Compound; Space group; Method; Energy relative to the Cm (form 1) structure [meV/atom]
CdZnO2; P3m1; WC; 18.94